Relaxed structures from a DFT study of Al on C's site next to Ge on C's site in C (Fd-3m)

They can include metastable forms and reference structures, such as a clean host or a free molecule. Learned potentials proposed many of the starting structures, and made any amorphous part.

A periodic cell (AlC254Ge, charge -1), relaxed in r2SCAN:
256
Lattice="-7.1201 7.1201 7.1201 7.1201 -7.1201 7.1201 7.1201 7.1201 -7.1201" pbc="T T T"
C 7.116 7.084 -7.081
C 6.232 6.209 -6.206
C 7.115 5.332 -5.328
C 5.341 7.118 -5.332
C 6.23 4.445 -4.443
C 9.756 4.48 -4.449
C 4.455 6.233 -4.447
C 8 6.236 -4.443
C 3.567 3.562 -3.561
C 7.116 3.559 -3.557
C 10.633 3.602 -3.577
C 5.341 5.34 -3.558
C 8.88 5.358 -3.56
C 3.573 7.134 -3.557
C 6.229 2.67 -2.67
C 9.777 2.67 -2.669
C 4.453 4.45 -2.67
C 8.003 4.453 -2.67
C 6.229 6.231 -2.67
C 2.695 6.256 -2.673
C 4.456 8.017 -2.67
C 2.67 9.79 -2.67
C 3.567 1.778 -1.777
C 7.116 1.782 -1.781
C 1.803 3.56 -1.78
C 5.342 3.556 -1.783
C 8.892 3.562 -1.777
C 3.566 5.345 -1.781
C 7.117 5.338 -1.783
C 1.784 7.127 -1.781
C 5.341 7.121 -1.782
C 3.56 8.902 -1.782
C 10.633 1.762 -1.738
C 2.689 0.883 -0.882
C 6.23 0.897 -0.895
C 9.756 0.891 -0.86
C 4.453 2.67 -0.889
C 8.003 2.67 -0.887
C 6.228 4.44 -0.899
C 2.676 4.452 -0.888
C 9.775 4.456 -0.883
C 0.891 6.237 -0.888
C 4.452 6.227 -0.894
C 8.008 6.231 -0.896
C 2.667 8.013 -0.894
C 2.67 11.569 -0.896
C 0.895 13.336 -0.883
C 13.368 0.843 -0.842
C 0.95 2.627 -0.829
C 11.523 2.688 -0.842
C 3.568 0 0.002
C 7.115 0.012 -0.008
C 10.675 -0.005 0.013
C 1.827 1.778 0.048
C 5.341 1.782 0.001
C 8.88 1.78 0.019
C 12.458 1.779 0.012
C -0.001 3.56 0.024
C 3.566 3.558 0.006
C 7.117 3.557 -0.001
C 10.644 3.557 0.039
C 1.779 5.34 0.001
C 5.344 5.321 -0.018
C 8.894 5.341 0.002
C -0.003 7.127 0.006
C 3.559 7.12 -0.004
C 7.124 7.114 -0.015
C 1.76 8.904 -0.018
C 3.553 10.685 -0.015
C 1.781 12.455 0.002
C 2.669 -0.886 0.891
C 6.232 -0.866 0.869
C 9.789 -0.89 0.895
C 0.897 0.883 0.91
C 4.455 0.893 0.894
C 8 0.896 0.896
C 11.568 0.889 0.899
C -0.892 2.669 0.902
C 2.695 2.666 0.916
C 6.229 2.67 0.891
C 9.768 2.672 0.914
C 4.452 4.446 0.888
C 8.008 4.444 0.891
C 0.891 4.452 0.897
C 2.67 6.23 0.891
C 6.228 6.193 0.854
C -0.895 6.256 0.916
C 0.885 8.013 0.888
C 4.449 8.01 0.877
C -0.891 9.79 0.891
C 2.633 9.789 0.854
C 0.883 11.569 0.891
C 7.116 -1.742 1.745
C 5.363 7.071 1.731
C 3.51 8.923 1.731
C 3.554 -1.768 1.776
C 10.688 -1.779 1.781
C 1.78 0 1.789
C 5.341 0.007 1.778
C 8.9 0.009 1.781
C 0.001 1.778 1.789
C 3.573 1.783 1.794
C 7.115 1.782 1.785
C 10.677 1.782 1.788
C -1.783 3.562 1.789
C 1.784 3.558 1.788
C 5.341 3.558 1.782
C 8.891 3.556 1.793
C -0.003 5.345 1.788
C 3.559 5.335 1.78
C 7.124 5.325 1.774
C -1.778 7.134 1.794
C 1.775 7.12 1.78
C -0.003 8.902 1.782
C -1.779 10.675 1.785
C 1.764 10.685 1.774
C 6.356 7.865 2.525
C 4.304 9.917 2.525
C 6.247 -2.623 2.624
C 9.809 -2.662 2.663
C 4.448 -0.882 2.669
C 8.017 -0.871 2.663
C -0.892 0.892 2.675
C 2.673 0.893 2.676
C 6.229 0.895 2.672
C 9.793 0.895 2.673
C -2.669 2.669 2.675
C 0.89 2.67 2.674
C 4.456 2.669 2.677
C 8.004 2.67 2.677
C 2.667 4.446 2.674
C 6.231 4.445 2.67
C 9.795 4.441 2.677
C -0.891 4.45 2.674
C -2.668 6.233 2.676
C 0.885 6.227 2.674
C 4.449 6.216 2.67
C 8.039 6.197 2.671
C -0.892 8.017 2.677
C 2.656 8.01 2.67
C -2.666 9.789 2.672
C 0.884 9.792 2.67
C 7.161 7.073 3.543
Ge 5.326 8.887 3.547
C 5.338 -1.769 3.559
C 8.947 -1.733 3.559
C -0.005 0.005 3.562
C 3.557 0.007 3.562
C 7.121 0.008 3.559
C -1.778 1.783 3.563
C 1.779 1.782 3.562
C 5.342 1.782 3.563
C 8.899 1.782 3.562
C -3.556 3.555 3.562
C -0.005 3.556 3.563
C 3.56 3.558 3.562
C 7.118 3.557 3.563
C -1.779 5.34 3.562
C 1.76 5.321 3.565
C 5.339 5.332 3.561
C 8.918 5.32 3.56
C -3.553 7.118 3.562
C -0.003 7.121 3.562
C 3.51 7.071 3.584
C -1.779 8.903 3.563
C 1.771 8.9 3.561
C 8.07 -2.61 4.407
C 6.228 -0.879 4.449
C 4.451 0.895 4.45
C 2.67 2.67 4.45
C 0.88 4.44 4.449
C -0.891 6.231 4.45
C 2.633 6.193 4.449
C -2.666 8.012 4.45
C -4.44 9.789 4.449
C 4.403 -2.623 4.469
C 2.648 -0.866 4.453
C 0.884 0.897 4.451
C 8.01 0.894 4.45
C -0.891 2.67 4.45
C 6.229 2.67 4.45
C -2.664 4.445 4.451
C 4.449 4.445 4.452
C 8.012 4.444 4.45
C -4.427 6.209 4.453
C 6.229 6.217 4.451
C 0.884 8.009 4.452
C 4.304 7.865 4.577
Al 6.498 -4.181 4.72
C 7.119 -1.756 5.34
C 3.523 -1.742 5.337
C 1.771 0.012 5.336
C 5.337 0.008 5.343
C -0.002 1.782 5.338
C 3.564 1.782 5.336
C 7.116 1.782 5.337
C -1.778 3.559 5.338
C 1.778 3.557 5.339
C 5.342 3.557 5.339
C 8.898 3.558 5.337
C -3.549 5.332 5.336
C -0.004 5.338 5.339
C 3.553 5.325 5.346
C 7.122 5.332 5.343
C -5.303 7.084 5.337
C -1.779 7.125 5.336
C 1.764 7.114 5.346
C 5.321 7.073 5.382
C 5.158 -3.391 5.51
C 4.442 -0.871 6.238
C -0.889 0.889 6.225
C 2.675 0.896 6.221
C 6.229 0.894 6.231
C -2.672 2.671 6.225
C 0.892 2.67 6.225
C 4.456 2.67 6.225
C 8 2.669 6.221
C 2.67 4.444 6.229
C 6.229 4.444 6.233
C -0.891 4.453 6.225
C -2.665 6.236 6.221
C 0.883 6.231 6.229
C 6.186 -2.61 6.291
C 4.45 6.197 6.26
C 3.56 0.009 7.122
C -1.781 1.78 7.112
C 1.798 1.78 7.101
C 5.341 1.782 7.121
C 0.002 3.562 7.113
C 3.571 3.556 7.112
C 7.116 3.558 7.119
C 1.781 5.341 7.116
C 5.339 5.32 7.139
C -1.781 5.358 7.101
C 5.338 -1.733 7.168
C 4.442 -2.662 8.03
C 2.673 -0.89 8.011
C 0.919 0.891 7.978
C 4.452 0.895 8.014
C -0.891 2.67 7.998
C 2.693 2.672 7.989
C 4.455 4.441 8.016
C -2.67 4.48 7.978
C 0.895 4.456 7.997
C 3.56 -1.779 8.91
C 1.792 -0.005 8.896
C 0.041 1.762 8.854
C 3.567 1.782 8.898
C -1.799 3.602 8.854
C 1.818 3.557 8.865
C 0.936 2.688 9.744
C 2.677 0.889 9.789
C 0.169 3.729 10.5
C 1.791 1.779 10.68
C 0.936 0.843 11.589
C 0.169 1.599 12.63

A periodic cell (AlC254Ge, charge -1), relaxed in HSE06:
256
Lattice="-7.0907 7.0907 7.0907 7.0907 -7.0907 7.0907 7.0907 7.0907 -7.0907" pbc="T T T"
C 6.201 6.2 -6.198
C 7.085 5.321 -5.315
C 5.317 7.091 -5.315
C 6.201 4.431 -4.43
C 4.433 6.205 -4.43
C 7.085 3.546 -3.544
C 5.317 5.317 -3.546
C 3.551 7.096 -3.545
C 2.665 2.661 -2.657
C 4.432 4.427 -2.664
C 7.961 4.438 -2.654
C 2.67 6.213 -2.663
C 6.2 6.206 -2.661
C 4.433 7.979 -2.662
C 9.702 2.676 -2.617
C 3.548 1.773 -1.773
C 7.084 1.773 -1.77
C 5.317 3.539 -1.778
C 1.79 3.553 -1.765
C 3.55 5.312 -1.782
C 7.083 5.318 -1.774
C 5.317 7.088 -1.779
C 3.544 8.862 -1.778
C 10.588 1.757 -1.725
C 8.829 3.545 -1.742
C 2.665 0.888 -0.882
C 6.201 0.89 -0.888
C 4.432 2.657 -0.886
C 7.956 2.659 -0.868
C 2.667 4.432 -0.885
C 6.199 4.42 -0.895
C 0.887 6.209 -0.885
C 4.431 6.186 -0.906
C 2.651 7.972 -0.901
C 9.713 0.889 -0.848
C 0.933 2.661 -0.839
C 0.001 -0.002 0.007
C 3.547 0.004 -0.003
C 7.089 0.007 0
C 10.628 -0.007 0.018
C 1.798 1.776 0.026
C 5.316 1.773 0.001
C 8.841 1.771 0.024
C 3.549 3.543 0.003
C 7.08 3.54 0.006
C 0.007 3.553 0.018
C 1.771 5.314 0
C 5.319 5.295 -0.022
C 3.544 7.06 -0.034
C 1.734 8.864 -0.038
C 4.414 7.935 0.839
C 2.607 9.728 0.836
C 2.658 -0.881 0.886
C 6.208 -0.871 0.88
C 9.749 -0.887 0.895
C 0.89 0.888 0.893
C 4.432 0.888 0.887
C 7.968 0.891 0.898
C 11.52 0.884 0.894
C -0.885 2.661 0.894
C 2.672 2.657 0.9
C 6.198 2.658 0.891
C 9.746 2.658 0.893
C 0.886 4.432 0.895
C 4.432 4.425 0.884
C 7.977 4.423 0.886
C -0.891 6.213 0.898
C 2.653 6.193 0.881
C 6.201 6.166 0.85
C 0.871 7.972 0.88
C 0.88 11.523 0.886
C 3.396 8.734 1.624
C 5.333 7.043 1.726
C 3.544 -1.759 1.772
C 10.638 -1.776 1.778
C 7.12 -1.739 1.773
C 1.769 0.004 1.776
C 5.318 0.005 1.772
C 8.868 0.01 1.778
C -0.001 1.773 1.776
C 3.551 1.774 1.779
C 7.084 1.773 1.779
C 10.637 1.774 1.777
C -1.775 3.544 1.777
C 1.775 3.543 1.778
C 5.316 3.541 1.774
C 8.866 3.54 1.775
C -0.011 5.312 1.778
C 3.543 5.31 1.771
C 7.097 5.3 1.766
C -1.774 7.096 1.779
C 1.738 7.061 1.773
C -0.006 8.862 1.772
C -1.774 10.629 1.779
C 1.759 10.637 1.772
C 6.246 -2.612 2.642
C 2.611 7.935 2.642
C 9.756 -2.656 2.661
C 2.607 -2.608 2.681
C 0.866 -0.867 2.663
C 4.431 -0.878 2.659
C 7.995 -0.866 2.659
C -0.891 0.89 2.661
C 2.659 0.888 2.661
C 6.202 0.889 2.661
C 9.754 0.891 2.66
C -2.658 2.657 2.661
C 0.885 2.657 2.661
C 4.433 2.657 2.661
C 7.976 2.658 2.661
C -0.892 4.427 2.66
C 2.656 4.425 2.661
C 6.205 4.424 2.657
C -2.658 6.205 2.661
C 0.865 6.186 2.659
C 4.43 6.194 2.658
C -0.89 7.979 2.661
C -2.658 9.747 2.661
C 0.877 9.75 2.659
C 5.317 -1.761 3.545
C 8.886 -1.751 3.547
C 1.734 -1.735 3.545
C -0.011 0.01 3.544
C 3.544 0.005 3.547
C 7.092 0.006 3.545
C -1.774 1.773 3.545
C 1.773 1.773 3.545
C 5.317 1.773 3.545
C 8.863 1.773 3.545
C -3.539 3.539 3.544
C -0.006 3.539 3.545
C 3.546 3.541 3.544
C 7.09 3.542 3.545
C -1.774 5.317 3.545
C 1.75 5.295 3.547
C 5.316 5.308 3.544
C -3.543 7.091 3.545
C -0.007 7.088 3.545
C -1.774 8.864 3.545
C 1.76 8.863 3.545
C -3.542 10.635 3.544
C 7.137 -3.498 3.561
C 3.497 7.043 3.561
C 3.396 -3.397 3.675
C 8.014 -2.623 4.429
C 2.652 -0.871 4.437
C 6.206 -0.879 4.434
C 0.884 0.89 4.43
C 4.433 0.889 4.43
C 7.974 0.888 4.428
C -0.889 2.657 4.429
C 2.663 2.658 4.427
C 6.199 2.657 4.428
C 9.75 2.657 4.43
C -2.658 4.431 4.43
C 0.877 4.42 4.428
C 4.429 4.424 4.434
C 7.981 4.425 4.43
C -4.426 6.2 4.43
C -0.889 6.206 4.428
C 2.622 6.166 4.429
C 6.203 6.182 4.432
C -2.658 7.981 4.428
C 0.878 7.975 4.434
C -0.89 9.747 4.43
C 4.414 -2.612 4.474
C 6.375 -4.25 4.604
C 4.249 7.805 4.604
C 7.096 -1.759 5.324
C 3.544 -1.739 5.348
C 1.772 0.007 5.317
C 5.317 0.006 5.32
C 8.863 0.001 5.311
C 0.002 1.773 5.312
C 3.551 1.773 5.313
C 7.08 1.774 5.308
C -1.772 3.546 5.313
C 1.778 3.54 5.308
C 5.317 3.542 5.318
C 8.86 3.542 5.314
C -3.543 5.321 5.314
C -0.002 5.318 5.311
C 3.537 5.3 5.325
C 7.092 5.311 5.32
C -5.312 7.089 5.32
C -1.775 7.101 5.308
C 1.759 7.085 5.324
C 7.152 -5.278 5.38
C 5.333 -3.498 5.365
C 5.277 7.029 5.38
C 6.204 -6.204 6.227
C 4.43 -4.43 6.215
C 2.653 -2.654 6.216
C 6.201 -2.623 6.243
C 0.887 -0.888 6.199
C 4.431 -0.866 6.223
C -0.885 0.884 6.197
C 2.67 0.891 6.196
C 6.2 0.888 6.202
C -2.66 2.659 6.196
C 0.904 2.659 6.184
C 4.433 2.658 6.204
C 7.957 2.655 6.185
C -4.433 4.432 6.199
C -0.882 4.438 6.189
C 2.658 4.423 6.205
C 6.201 4.425 6.209
C -6.205 6.204 6.205
C -2.656 6.224 6.185
C 0.88 6.203 6.206
C 4.429 6.157 6.252
C 5.316 -5.316 7.101
C 3.543 -3.544 7.098
C 1.771 -1.772 7.095
C 5.319 -1.751 7.114
C 0.005 -0.006 7.078
C 3.55 0.01 7.097
C 7.083 0.001 7.091
C -1.774 1.773 7.079
C 1.795 1.771 7.069
C 5.317 1.773 7.091
C -3.547 3.546 7.077
C 0.029 3.545 7.057
C 3.547 3.54 7.094
C 7.085 3.542 7.088
C -5.319 5.318 7.091
C 1.776 5.318 7.09
C 5.314 5.292 7.116
C -1.774 5.356 7.053
C 0.924 0.889 7.941
C -0.845 2.676 7.93
C -2.638 4.483 7.926
C 4.432 -2.656 7.984
C 2.667 -0.887 7.977
C 4.432 0.891 7.982
C 2.665 2.658 7.974
C 6.201 2.657 7.978
C 0.897 4.437 7.972
C 4.433 4.418 7.991
C -1.644 3.694 8.715
C 0.047 1.757 8.816
C 3.549 -1.776 8.866
C 1.79 -0.007 8.856
C 3.548 1.774 8.865
C 1.78 3.547 8.862
C -0.715 0.714 9.568
C 0.933 -0.934 9.747
C 2.665 0.884 9.748
Ge -2.678 2.677 9.731
C 0.896 2.66 9.748
C 2.672 -2.673 9.752
C 1.798 -1.798 10.633
C 0.061 -0.062 10.596
C 1.782 1.774 10.635
Al -1.507 1.506 10.902
C 0.908 0.886 11.522

A periodic cell (AlC254Ge, charge +1), relaxed in DD-r2SCAN (17.3% exact exchange):
256
Lattice="-7.0916 7.0916 7.0916 7.0916 -7.0916 7.0916 7.0916 7.0916 -7.0916" pbc="T T T"
C 7.086 5.308 -5.306
C 5.317 7.086 -5.311
C 6.203 4.425 -4.426
C 9.71 4.465 -4.437
C 4.434 6.204 -4.429
C 7.965 6.21 -4.426
C 6.2 7.976 -4.426
C 4.43 9.747 -4.426
C 10.577 3.603 -3.564
C 7.087 3.544 -3.543
C 5.318 5.318 -3.543
C 8.84 5.337 -3.546
C 3.552 7.098 -3.545
C 7.084 7.095 -3.543
C 3.549 10.631 -3.543
C 6.203 2.66 -2.659
C 9.73 2.662 -2.656
C 4.435 4.432 -2.659
C 7.967 4.436 -2.658
C 2.673 6.219 -2.662
C 6.201 6.206 -2.658
C 4.434 7.981 -2.658
C 2.659 9.748 -2.658
C 7.087 1.776 -1.774
C 1.813 3.536 -1.782
C 5.319 3.546 -1.773
C 8.85 3.55 -1.769
C 3.551 5.323 -1.774
C 7.086 5.319 -1.773
C 1.777 7.097 -1.774
C 5.318 7.093 -1.773
C 3.547 8.865 -1.773
C 1.772 10.632 -1.773
C 10.577 1.754 -1.715
C 6.203 0.893 -0.893
C 9.71 0.881 -0.853
C 4.435 2.66 -0.886
C 7.967 2.66 -0.883
C 2.667 4.437 -0.882
C 6.202 4.431 -0.887
C 9.729 4.439 -0.879
C 0.89 6.213 -0.882
C 4.435 6.209 -0.882
C 7.973 6.206 -0.892
C 2.662 7.981 -0.882
C 2.659 11.519 -0.892
C 0.893 13.276 -0.879
C 0.942 2.595 -0.829
C 11.447 2.66 -0.835
C 7.086 0.012 -0.01
C 10.627 -0.009 0.014
C 1.805 1.745 0.033
C 5.318 1.775 -0.001
C 8.84 1.772 0.019
C 12.401 1.764 0.011
C -0.01 3.536 0.041
C 3.551 3.545 0.005
C 7.086 3.545 0.001
C 10.594 3.546 0.038
C 1.773 5.32 0.001
C 5.321 5.316 -0.002
C 8.854 5.321 0.002
C -0.002 7.097 0.005
C 3.551 7.097 0.008
C 1.77 8.867 -0.002
C -0.002 10.632 0.001
C 1.774 12.401 0.002
C -0.001 14.14 0.038
C 2.656 -0.883 0.884
C 9.748 -0.889 0.89
C 0.886 0.87 0.905
C 4.434 0.889 0.886
C 7.965 0.892 0.892
C 11.516 0.879 0.897
C -0.899 2.647 0.903
C 2.673 2.657 0.901
C 6.201 2.661 0.888
C 9.725 2.659 0.91
C 0.89 4.437 0.895
C 4.435 4.436 0.89
C 7.973 4.427 0.888
C -0.89 6.219 0.901
C 2.664 6.211 0.893
C 6.21 6.196 0.878
C 0.89 7.981 0.89
C 4.444 7.991 0.897
C -0.886 9.748 0.888
C 2.65 9.757 0.878
C 0.88 11.519 0.888
C -0.888 13.272 0.91
C 3.536 -1.76 1.764
C 1.771 -0.003 1.782
C 5.317 0.007 1.768
C 8.863 0.008 1.77
C -0.001 1.767 1.783
C 3.552 1.773 1.78
C 7.084 1.775 1.777
C 10.631 1.772 1.781
C -1.78 3.546 1.783
C 1.777 3.545 1.779
C 5.318 3.546 1.775
C 8.853 3.541 1.785
C -0.002 5.323 1.779
C 3.551 5.326 1.779
C 7.096 5.306 1.77
C -1.773 7.098 1.78
C 1.779 7.097 1.779
C 5.343 7.089 1.77
C -0.001 8.865 1.775
C 3.542 8.889 1.77
C -1.772 10.631 1.777
C 1.76 10.643 1.77
C 7.978 -0.868 2.643
C 4.425 -0.877 2.653
C 2.658 0.889 2.662
C 6.2 0.892 2.658
C 9.75 0.888 2.663
C 0.886 2.66 2.663
C 4.434 2.661 2.662
C 7.971 2.658 2.666
C -0.887 4.432 2.663
C 2.662 4.436 2.663
C 6.206 4.428 2.66
C 9.755 4.42 2.665
C -2.657 6.204 2.662
C 0.89 6.209 2.663
C 4.444 6.215 2.673
C 8.01 6.165 2.654
C -0.886 7.981 2.662
C 2.669 7.991 2.673
C -2.654 9.747 2.658
C 0.882 9.752 2.66
C 5.309 -1.762 3.537
C 8.896 -1.74 3.518
C 3.54 0.007 3.546
C 7.091 0.009 3.54
C -1.773 1.773 3.548
C 1.771 1.775 3.547
C 5.318 1.775 3.547
C 8.863 1.773 3.548
C -0.001 3.546 3.547
C 3.547 3.546 3.546
C 7.089 3.542 3.549
C -1.772 5.318 3.547
C 1.77 5.316 3.549
C 5.321 5.313 3.549
C 8.882 5.295 3.546
C 7.148 7.031 3.527
C -3.539 7.086 3.546
C -0.001 7.093 3.546
C -1.772 8.865 3.547
C 1.766 8.868 3.549
C -3.537 10.637 3.54
C 3.542 7.089 3.571
C 4.355 -2.609 4.434
C 8.034 -2.603 4.369
C 2.634 -0.864 4.432
C 6.193 -0.871 4.421
C 0.879 0.893 4.432
C 4.43 0.892 4.429
C 7.977 0.889 4.433
C -0.887 2.66 4.432
C 2.659 2.661 4.43
C 6.205 2.658 4.433
C -2.654 4.425 4.432
C 0.885 4.431 4.43
C 4.432 4.428 4.434
C 7.981 4.422 4.433
C -4.41 6.18 4.432
C -0.886 6.206 4.43
C 2.65 6.196 4.438
C 6.207 6.185 4.435
C -2.654 7.976 4.429
C 0.882 7.979 4.434
C -4.417 9.739 4.421
C 4.354 7.901 4.585
Al 6.777 -3.86 5.005
C 3.502 -1.735 5.319
C 7.081 -1.732 5.31
C 1.762 0.012 5.315
C 5.312 0.009 5.319
C -0.002 1.776 5.315
C 3.549 1.775 5.312
C 7.091 1.773 5.319
C -1.771 3.544 5.315
C 1.772 3.545 5.314
C 5.321 3.542 5.318
C -3.535 5.308 5.315
C -0.002 5.319 5.314
C 3.542 5.306 5.325
C 7.095 5.305 5.323
C -5.282 7.049 5.319
C -1.772 7.095 5.312
C 1.76 7.088 5.325
C -3.537 8.858 5.319
C 5.088 -3.488 5.377
C 5.299 7.031 5.376
C 4.415 -0.868 6.206
C -0.886 0.887 6.201
C 2.663 0.892 6.193
C 6.205 0.889 6.206
C -2.66 2.66 6.201
C 0.889 2.66 6.196
C 4.438 2.658 6.199
C 7.976 2.657 6.205
C -0.887 4.436 6.196
C 2.659 4.427 6.201
C 6.205 4.422 6.209
C -2.655 6.21 6.193
C 0.88 6.206 6.201
C 4.426 6.165 6.238
C -4.415 7.961 6.206
C 6.141 -2.603 6.262
C 6.205 7.901 6.256
C 5.29 -1.74 7.125
C 0.005 -0.003 7.08
C 3.542 0.008 7.091
C -1.771 1.776 7.086
C 1.791 1.772 7.068
C 5.32 1.773 7.091
C 0.003 3.55 7.079
C 3.557 3.541 7.082
C -3.55 3.551 7.08
C -1.774 5.337 7.068
C 1.774 5.321 7.083
C 5.318 5.295 7.111
C -3.538 7.089 7.091
C 0.918 0.881 7.939
C -2.666 4.465 7.939
C 4.415 -2.659 7.997
C 2.662 -0.889 7.976
C 4.434 0.888 7.978
C -0.884 2.662 7.959
C 2.682 2.659 7.954
C 0.893 4.439 7.958
C 4.437 4.42 7.983
C -0.888 6.228 7.954
C 0.057 1.754 8.805
C 1.81 3.546 8.822
C -1.793 3.603 8.805
C -0.001 5.357 8.822
C 3.542 -1.774 8.873
C 1.786 -0.009 8.856
C 3.553 1.772 8.859
C 3.553 5.318 8.862
C -0.735 0.809 9.674
C 2.669 0.879 9.744
C 0.937 2.66 9.675
C -2.737 2.812 9.674
C 2.677 4.433 9.735
C -0.886 4.483 9.675
C 0.058 3.604 10.408
C 1.783 1.764 10.629
Ge -1.612 1.935 10.8
C 0.937 0.81 11.525
C 0.057 1.543 12.469
